First-principles data

According to PET-MAD-S 1.6 (machine-learned potential), TiCoSi (P-62m) has a min. optical phonon freq. at Γ (imag. as negative) of 80.74 cm^-1. According to r2SCAN meta-GGA, AlB₄N₅ (I4̄m2) (-0.75% biaxial strain parallel to (001)) has a total (electronic + ionic) dielectric constant of 8. At the PBEsol+DMFT level, W₂Mo₂SSe₇ (P3m1) shows a maximum long-time d-shell magnetic moment in the paramagnetic phase of 0.044 Bohr magnetons and a highest instantaneous on-site magnetic moment of the d electrons of 1.753 Bohr magnetons. At the r2SCAN meta-GGA level, SrCaAu₂Ga₂ (P3̄m1) (uniaxial [11̄00] strain of -1.5%) shows a min. optical phonon freq. at Γ (imag. as negative) of 59.05 cm^-1.